First-principles data

DFT (r2SCAN) gives RaN2 [C2/c] a density of states within about 0.2 eV of the Fermi level of 0.585 states/eV per atom.